Relaxed structures from a DFT study of interstitial H at the Ga core of the 90° Shockley partial in GaSb (F-43m)

They can include metastable forms and reference structures, such as a clean host or a free molecule. Learned potentials proposed many of the starting structures, and made any amorphous part.

The defect in the dipole's cell (Ga288HSb288, charge +1), relaxed in r2SCAN:
577
Lattice="21.2393 -21.3152 0.0118 23.7565 21.3152 -0.032 0 0 17.3492" pbc="T T T"
Sb 22.112 -18.207 0.007
Sb 16.972 -14.638 0.008
Sb 24.483 -14.649 0.004
Ga 19.481 -13.749 0.011
Sb 11.881 -11.099 0.018
Sb 19.443 -11.087 0.009
Sb 26.918 -11.075 -0.001
Ga 21.952 -10.205 0.005
Sb 29.427 -7.566 -0.004
Sb 21.985 -7.546 0.007
Ga 24.492 -6.655 0.003
Ga 31.918 -6.703 0.016
Ga 9.302 -6.631 0.011
Ga 16.985 -6.649 0.001
Sb 31.966 -4.053 0.015
Sb 9.21 -3.965 0.005
Sb 17.108 -3.988 -0.005
Sb 24.612 -3.995 0.003
Ga 4.138 -3.113 0.009
Ga 19.66 -3.109 0.002
Ga 27.122 -3.098 -0.006
Sb 20.021 -0.462 0.002
Ga 1.202 0.449 0.019
Ga 8.603 0.449 0.029
Sb 22.858 3.103 -0.002
Sb 38.349 3.061 0.003
Sb 15.523 3.234 0
Ga 25.382 4.01 -0.004
Ga 40.844 4.018 -0.013
Ga 18.003 4.055 0.002
Sb 33.098 6.602 0.021
Sb 18.068 6.687 0.006
Sb 25.501 6.666 -0.003
Ga 28.023 7.545 0.001
Ga 35.628 7.521 -0.008
Ga 20.553 7.564 -0.003
Sb 13.126 10.183 -0.017
Sb 20.574 10.209 0.001
Sb 28.062 10.208 -0.004
Ga 15.611 11.046 0.025
Ga 23.06 11.105 -0.009
Ga 30.579 11.091 0.009
Sb 23.02 13.76 -0.012
Sb 30.553 13.761 -0.009
Ga 18.054 14.572 -0.016
Ga 25.511 14.65 -0.016
Sb 25.401 17.307 -0.023
Ga 20.401 18.181 -0.019
Sb 3.737 -0.459 0.065
Ga 33.074 3.909 0.068
Sb 15.583 13.681 0.067
Ga 34.466 -3.263 0.188
Ga 14.967 0.674 0.345
Sb 34.986 -0.684 0.694
Ga 12.669 0.677 1.327
Sb 37.624 -0.659 1.916
Sb 13.229 -3.862 2
Sb 11.894 3.159 2.01
Sb 28.183 -14.614 2.148
Sb 30.627 -11.102 2.147
Ga 13.174 -6.555 2.096
Ga 15.864 -3.051 2.144
Sb 31.105 -0.499 2.121
Ga 26.283 0.46 2.093
Ga 42.506 0.471 2.137
Ga 7.009 4.065 2.098
Ga 14.304 4.155 2.135
Ga 9.415 7.586 2.096
Sb 21.65 17.286 2.148
Ga 24.117 18.192 2.144
Sb 18.384 -18.193 2.176
Ga 20.872 -17.292 2.178
Sb 20.749 -14.64 2.175
Ga 15.656 -13.797 2.178
Ga 23.24 -13.753 2.17
Sb 15.651 -11.108 2.17
Sb 23.199 -11.099 2.17
Ga 33.126 -10.287 2.159
Ga 10.623 -10.169 2.191
Ga 18.175 -10.209 2.18
Ga 25.688 -10.201 2.17
Sb 33.113 -7.663 2.165
Sb 25.715 -7.55 2.169
Sb 10.635 -7.47 2.175
Sb 18.213 -7.536 2.187
Ga 20.741 -6.659 2.178
Ga 28.209 -6.674 2.161
Sb 5.439 -3.986 2.19
Sb 20.868 -3.996 2.185
Sb 28.303 -4.018 2.163
Ga 38.004 -3.274 2.166
Ga 30.798 -3.157 2.186
Ga 7.95 -3.068 2.218
Ga 23.395 -3.094 2.168
Sb 16.434 -0.438 2.237
Sb 23.733 -0.445 2.152
Ga 18.924 0.449 2.203
Ga 5.011 0.455 2.214
Sb 4.58 3.103 2.161
Sb 19.155 3.103 2.174
Sb 26.639 3.106 2.152
Ga 36.933 3.858 2.165
Ga 21.651 4.002 2.17
Ga 29.209 3.966 2.16
Sb 29.296 6.64 2.161
Sb 36.884 6.567 2.154
Sb 21.765 6.656 2.167
Sb 14.357 6.762 2.169
Ga 31.841 7.501 2.204
Ga 16.853 7.563 2.176
Ga 24.263 7.56 2.166
Sb 16.856 10.194 2.189
Sb 24.302 10.218 2.164
Sb 31.868 10.197 2.176
Ga 19.333 11.087 2.17
Ga 26.807 11.108 2.163
Sb 19.29 13.732 2.168
Sb 26.78 13.77 2.157
Ga 21.763 14.634 2.159
Ga 29.287 14.666 2.162
Sb 23.768 20.85 2.153
Ga 35.588 -6.817 2.276
Sb 7.585 -0.404 2.301
Sb 34.288 3.008 2.29
Sb 35.56 -4.187 2.375
Ga 33.55 0.443 2.611
Sb 12.713 -0.409 3.868
Ga 12.078 -2.999 4.231
Sb 41.223 -0.467 4.241
Ga 29.874 0.447 4.241
Ga 38.649 0.45 4.199
Ga 10.693 4.091 4.198
Sb 22.122 -18.203 4.346
Ga 24.594 -17.299 4.346
Sb 16.969 -14.652 4.341
Sb 24.476 -14.652 4.341
Ga 19.48 -13.761 4.341
Ga 26.951 -13.76 4.333
Sb 19.446 -11.101 4.341
Sb 26.905 -11.117 4.334
Ga 29.388 -10.252 4.32
Ga 14.394 -10.163 4.328
Ga 21.954 -10.215 4.339
Sb 21.989 -7.557 4.339
Sb 29.381 -7.621 4.33
Sb 14.413 -7.468 4.303
Ga 31.881 -6.85 4.333
Ga 24.491 -6.657 4.336
Sb 31.881 -4.234 4.33
Sb 24.611 -4.002 4.332
Sb 9.409 -3.8 4.349
Ga 4.108 -3.125 4.348
Ga 19.626 -3.086 4.35
Ga 27.115 -3.108 4.327
Sb 3.743 -0.465 4.345
Sb 27.386 -0.454 4.303
Ga 1.235 0.459 4.325
Sb 15.446 3.099 4.277
Sb 22.872 3.104 4.335
Sb 38.317 3.094 4.318
Sb 8.193 3.298 4.326
Ga 17.934 3.986 4.337
Ga 25.398 4.006 4.324
Ga 40.84 4.004 4.305
Sb 18.041 6.639 4.342
Sb 10.654 6.724 4.252
Sb 25.516 6.669 4.327
Ga 20.53 7.532 4.334
Ga 35.629 7.504 4.333
Ga 13.128 7.598 4.335
Ga 28.04 7.558 4.325
Sb 13.116 10.22 4.341
Sb 20.562 10.183 4.333
Sb 28.087 10.231 4.326
Ga 23.047 11.09 4.333
Ga 30.61 11.136 4.335
Sb 23.009 13.746 4.328
Sb 30.616 13.825 4.324
Ga 18.053 14.593 4.346
Ga 25.499 14.636 4.324
Sb 25.38 17.292 4.316
Ga 20.408 18.197 4.312
Sb 11.882 -11.11 4.352
Ga 16.96 -6.611 4.354
Ga 9.384 -6.516 4.352
Sb 39.216 -4.075 4.36
Sb 17.051 -3.938 4.364
Sb 19.996 -0.44 4.427
Ga 15.198 0.425 4.388
Ga 22.546 0.454 4.36
Sb 30.436 3.062 4.357
Sb 33.092 6.591 4.404
Ga 15.619 11.029 4.366
Sb 15.602 13.656 4.407
Ga 34.29 -3.291 4.541
Ga 33.057 3.895 4.465
Ga 8.392 0.705 4.577
H 9.998 0.575 5.043
Sb 33.802 -0.697 5.066
Ga 11.501 0.67 5.925
Sb 31.152 -0.672 6.261
Sb 37.664 -0.506 6.431
Ga 42.484 0.456 6.416
Sb 11.842 3.234 6.395
Ga 9.428 7.574 6.442
Sb 18.357 -18.205 6.51
Ga 20.853 -17.306 6.514
Sb 20.736 -14.651 6.515
Sb 28.182 -14.593 6.522
Ga 23.231 -13.765 6.513
Ga 15.703 -13.744 6.508
Sb 15.675 -11.074 6.493
Sb 23.188 -11.11 6.511
Sb 30.633 -11.105 6.485
Ga 33.119 -10.251 6.522
Ga 10.623 -10.176 6.52
Ga 18.196 -10.198 6.507
Ga 25.677 -10.218 6.502
Sb 25.697 -7.57 6.506
Sb 33.109 -7.626 6.53
Sb 10.633 -7.478 6.52
Sb 18.232 -7.536 6.503
Ga 20.756 -6.658 6.506
Ga 28.19 -6.711 6.5
Ga 13.17 -6.567 6.495
Sb 28.254 -4.069 6.503
Sb 5.422 -4.012 6.507
Sb 20.882 -4.001 6.503
Sb 13.227 -3.873 6.482
Ga 30.743 -3.273 6.478
Ga 37.962 -3.171 6.508
Ga 7.926 -3.086 6.499
Ga 23.409 -3.1 6.503
Sb 23.757 -0.453 6.516
Ga 26.264 0.477 6.494
Sb 4.583 3.118 6.507
Sb 19.131 3.092 6.511
Sb 26.62 3.12 6.503
Ga 14.354 4.034 6.468
Ga 21.643 3.989 6.5
Ga 29.17 4.004 6.496
Ga 37.039 3.988 6.524
Ga 7.016 4.094 6.538
Sb 21.76 6.649 6.503
Sb 14.343 6.675 6.486
Sb 29.281 6.667 6.504
Sb 36.95 6.656 6.5
Ga 16.832 7.535 6.512
Ga 24.263 7.545 6.497
Ga 31.818 7.54 6.54
Sb 16.847 10.173 6.533
Sb 24.301 10.205 6.498
Sb 31.859 10.221 6.513
Ga 19.33 11.06 6.503
Ga 26.806 11.092 6.495
Sb 19.3 13.704 6.499
Sb 26.773 13.754 6.49
Ga 21.763 14.641 6.495
Ga 29.279 14.642 6.489
Sb 21.654 17.299 6.486
Ga 24.124 18.204 6.484
Sb 23.792 20.866 6.459
Ga 35.596 -6.804 6.58
Sb 35.567 -4.175 6.648
Ga 15.822 -3.007 6.558
Sb 7.313 -0.464 6.646
Ga 4.832 0.457 6.552
Ga 18.689 0.452 6.589
Sb 34.52 3.06 6.635
Sb 16.084 -0.348 6.746
Ga 35.238 0.488 6.944
Sb 11.063 -0.448 8.296
Ga 30.139 0.449 8.543
Sb 14.447 -7.521 8.641
Ga 11.724 -3.058 8.56
Sb 27.554 -0.458 8.595
Sb 41.382 -0.469 8.622
Ga 38.9 0.435 8.551
Sb 30.473 3.091 8.636
Ga 10.687 4.112 8.604
Sb 10.652 6.733 8.615
Sb 22.114 -18.206 8.684
Ga 24.586 -17.304 8.688
Sb 16.972 -14.638 8.683
Sb 24.484 -14.649 8.681
Ga 19.481 -13.749 8.686
Ga 26.947 -13.711 8.683
Sb 11.881 -11.099 8.693
Sb 19.443 -11.087 8.683
Sb 26.918 -11.072 8.675
Ga 14.405 -10.199 8.667
Ga 21.952 -10.205 8.68
Ga 29.412 -10.21 8.654
Sb 29.427 -7.565 8.669
Sb 21.985 -7.546 8.682
Ga 24.492 -6.655 8.677
Ga 31.918 -6.703 8.691
Ga 9.303 -6.637 8.691
Ga 16.986 -6.65 8.675
Sb 31.966 -4.053 8.689
Sb 39.207 -4.102 8.653
Sb 9.212 -3.97 8.694
Sb 17.11 -3.989 8.671
Sb 24.612 -3.995 8.677
Ga 4.143 -3.106 8.691
Ga 19.661 -3.109 8.676
Ga 27.122 -3.098 8.669
Sb 20.019 -0.462 8.681
Ga 1.218 0.452 8.702
Ga 8.591 0.475 8.747
Ga 22.532 0.457 8.66
Sb 8.268 3.137 8.659
Sb 22.858 3.104 8.673
Sb 38.349 3.062 8.678
Sb 15.528 3.237 8.686
Ga 33.074 3.908 8.743
Ga 25.382 4.01 8.671
Ga 40.844 4.018 8.662
Ga 18.008 4.058 8.681
Sb 33.098 6.602 8.696
Sb 18.071 6.689 8.683
Sb 25.501 6.667 8.673
Ga 28.023 7.545 8.676
Ga 35.627 7.52 8.667
Ga 13.141 7.563 8.654
Ga 20.556 7.566 8.673
Sb 13.127 10.188 8.659
Sb 20.576 10.211 8.676
Sb 28.063 10.209 8.672
Ga 15.612 11.049 8.702
Ga 23.063 11.108 8.666
Ga 30.58 11.091 8.685
Sb 15.584 13.683 8.742
Sb 23.023 13.763 8.663
Sb 30.553 13.761 8.669
Ga 18.055 14.573 8.659
Ga 25.514 14.653 8.661
Sb 25.406 17.311 8.652
Ga 20.401 18.182 8.656
Sb 3.761 -0.45 8.769
Ga 34.466 -3.264 8.862
Ga 14.958 0.678 9.024
Sb 34.984 -0.684 9.368
Ga 12.683 0.667 10.056
Sb 37.622 -0.658 10.59
Sb 13.238 -3.872 10.688
Sb 11.886 3.154 10.72
Sb 20.749 -14.64 10.85
Sb 28.188 -14.616 10.829
Ga 23.241 -13.753 10.848
Sb 15.651 -11.108 10.846
Sb 23.2 -11.099 10.845
Sb 30.626 -11.092 10.821
Ga 33.127 -10.284 10.836
Ga 25.688 -10.2 10.847
Sb 33.114 -7.66 10.84
Sb 25.715 -7.55 10.844
Ga 28.209 -6.674 10.836
Ga 13.176 -6.561 10.773
Sb 28.304 -4.019 10.837
Ga 38.003 -3.273 10.841
Ga 23.395 -3.094 10.843
Ga 15.867 -3.047 10.819
Sb 31.105 -0.5 10.795
Sb 23.733 -0.445 10.827
Ga 26.283 0.459 10.768
Ga 42.508 0.472 10.809
Sb 4.591 3.102 10.841
Sb 26.639 3.105 10.827
Ga 36.933 3.858 10.839
Ga 21.652 4.002 10.846
Ga 29.209 3.966 10.835
Ga 7.022 4.063 10.806
Ga 14.296 4.154 10.817
Sb 29.296 6.64 10.836
Sb 36.884 6.567 10.828
Sb 21.767 6.657 10.843
Sb 14.357 6.762 10.849
Ga 9.414 7.599 10.779
Ga 24.264 7.562 10.841
Sb 24.305 10.221 10.839
Ga 19.333 11.088 10.845
Ga 26.81 11.114 10.838
Sb 19.291 13.733 10.843
Sb 26.787 13.777 10.833
Ga 21.764 14.635 10.833
Ga 29.294 14.679 10.84
Sb 21.651 17.287 10.822
Ga 24.119 18.193 10.819
Sb 23.771 20.852 10.827
Sb 18.385 -18.192 10.851
Ga 20.873 -17.291 10.855
Ga 15.656 -13.796 10.853
Ga 10.623 -10.17 10.867
Ga 18.175 -10.209 10.855
Sb 10.636 -7.471 10.855
Sb 18.213 -7.536 10.862
Ga 20.741 -6.659 10.853
Sb 5.454 -3.97 10.867
Sb 20.868 -3.996 10.86
Ga 30.798 -3.157 10.861
Ga 7.961 -3.024 10.902
Sb 16.422 -0.432 10.922
Ga 18.914 0.448 10.88
Ga 5.079 0.461 10.914
Sb 19.156 3.103 10.852
Ga 31.841 7.501 10.879
Ga 16.853 7.564 10.852
Sb 16.857 10.194 10.865
Sb 31.868 10.196 10.852
Ga 35.588 -6.816 10.951
Sb 34.288 3.008 10.965
Sb 35.56 -4.186 11.05
Sb 7.676 -0.356 11.074
Ga 33.55 0.442 11.285
Sb 12.686 -0.389 12.567
Ga 12.078 -2.982 12.905
Sb 41.222 -0.467 12.913
Ga 29.874 0.446 12.916
Ga 38.648 0.451 12.872
Ga 10.671 4.118 12.909
Sb 10.658 6.743 12.928
Sb 22.125 -18.203 13.021
Ga 24.598 -17.301 13.023
Sb 16.968 -14.652 13.015
Sb 24.479 -14.654 13.016
Ga 19.479 -13.76 13.016
Ga 26.955 -13.762 13.011
Sb 11.883 -11.111 13.027
Sb 19.446 -11.1 13.016
Sb 26.905 -11.118 13.01
Ga 14.394 -10.163 13.005
Ga 21.954 -10.215 13.013
Ga 29.386 -10.249 12.996
Sb 21.989 -7.557 13.014
Sb 29.381 -7.619 13.005
Sb 14.413 -7.469 12.981
Ga 31.881 -6.85 13.008
Ga 24.491 -6.657 13.011
Ga 16.959 -6.61 13.028
Ga 9.386 -6.504 13.029
Sb 31.881 -4.234 13.005
Sb 39.216 -4.074 13.035
Sb 24.61 -4.002 13.007
Sb 17.05 -3.938 13.041
Sb 9.412 -3.792 13.03
Ga 4.11 -3.118 13.021
Ga 19.625 -3.086 13.025
Ga 27.115 -3.109 13.002
Sb 3.754 -0.458 13.014
Sb 27.387 -0.455 12.977
Ga 1.244 0.461 12.995
Ga 22.545 0.454 13.034
Sb 15.444 3.1 12.956
Sb 22.873 3.104 13.009
Sb 30.436 3.061 13.031
Sb 38.317 3.095 12.992
Sb 8.207 3.23 12.999
Ga 17.93 3.986 13.012
Ga 25.399 4.006 12.999
Ga 40.839 4.004 12.979
Sb 18.04 6.639 13.018
Sb 25.517 6.67 13.002
Ga 20.528 7.532 13.009
Ga 35.629 7.504 13.008
Ga 13.131 7.605 13.014
Ga 28.04 7.56 13
Sb 13.12 10.225 13.017
Sb 20.562 10.184 13.008
Sb 28.088 10.233 13
Ga 15.622 11.033 13.042
Ga 23.047 11.091 13.008
Ga 30.611 11.14 13.009
Sb 23.01 13.747 13.003
Sb 30.62 13.829 13
Ga 18.054 14.595 13.021
Ga 25.5 14.639 12.998
Sb 25.383 17.295 12.989
Ga 20.408 18.198 12.986
Sb 19.995 -0.44 13.1
Ga 15.17 0.429 13.073
Ga 33.057 3.895 13.14
Sb 33.092 6.591 13.079
Sb 15.604 13.658 13.081
Ga 34.29 -3.29 13.216
Ga 8.796 0.664 13.349
Sb 33.802 -0.697 13.741
Ga 11.075 0.653 14.368
Sb 31.152 -0.672 14.936
Sb 11.824 3.14 15.048
Sb 37.665 -0.506 15.106
Ga 42.482 0.455 15.086
Ga 14.309 4.007 15.138
Ga 9.426 7.579 15.115
Sb 23.788 20.865 15.124
Sb 18.356 -18.205 15.184
Ga 20.852 -17.306 15.186
Sb 20.736 -14.651 15.189
Sb 28.187 -14.609 15.193
Ga 23.231 -13.765 15.185
Ga 15.703 -13.744 15.184
Sb 15.675 -11.073 15.169
Sb 23.188 -11.11 15.186
Sb 30.631 -11.101 15.161
Ga 33.118 -10.251 15.197
Ga 10.623 -10.174 15.194
Ga 18.196 -10.198 15.182
Ga 25.677 -10.218 15.176
Sb 25.696 -7.57 15.181
Sb 33.109 -7.626 15.205
Sb 10.634 -7.477 15.193
Sb 18.231 -7.536 15.178
Ga 20.755 -6.658 15.181
Ga 28.19 -6.712 15.177
Ga 13.169 -6.558 15.169
Sb 28.254 -4.069 15.179
Sb 5.424 -4.008 15.178
Sb 20.881 -4.001 15.177
Sb 13.218 -3.865 15.16
Ga 30.743 -3.273 15.153
Ga 37.962 -3.171 15.183
Ga 7.916 -3.053 15.173
Ga 23.408 -3.1 15.178
Ga 15.814 -3.008 15.232
Sb 23.758 -0.453 15.19
Ga 4.85 0.456 15.219
Ga 26.264 0.477 15.168
Sb 4.591 3.116 15.18
Sb 19.131 3.091 15.183
Sb 26.62 3.12 15.178
Ga 21.642 3.988 15.174
Ga 29.17 4.004 15.17
Ga 37.039 3.987 15.199
Ga 7.034 4.073 15.189
Sb 21.759 6.648 15.177
Sb 14.333 6.654 15.16
Sb 29.281 6.667 15.179
Sb 36.951 6.655 15.175
Ga 16.82 7.525 15.186
Ga 24.262 7.545 15.171
Ga 31.818 7.541 15.214
Sb 16.844 10.166 15.207
Sb 24.301 10.205 15.172
Sb 31.86 10.222 15.187
Ga 19.327 11.057 15.177
Ga 26.806 11.093 15.17
Sb 19.298 13.701 15.173
Sb 26.773 13.754 15.164
Ga 21.761 14.64 15.168
Ga 29.278 14.647 15.162
Sb 21.653 17.298 15.16
Ga 24.123 18.203 15.157
Ga 35.596 -6.804 15.255
Sb 35.567 -4.174 15.323
Sb 7.33 -0.436 15.258
Ga 18.686 0.451 15.26
Sb 34.52 3.06 15.309
Sb 16.083 -0.35 15.418
Ga 35.239 0.488 15.619
Sb 11.073 -0.413 16.88
Ga 11.708 -3.009 17.227
Ga 30.139 0.449 17.218
Ga 38.902 0.435 17.225
Ga 10.686 4.096 17.227
Ga 26.948 -13.715 17.345
Ga 14.405 -10.196 17.343
Ga 29.411 -10.211 17.331
Sb 14.446 -7.517 17.315
Sb 39.207 -4.103 17.327
Sb 27.554 -0.458 17.27
Sb 41.384 -0.469 17.296
Ga 22.533 0.457 17.333
Sb 8.269 3.118 17.326
Sb 30.474 3.091 17.31
Sb 10.65 6.719 17.282
Ga 13.136 7.558 17.323
Ga 24.584 -17.304 17.35
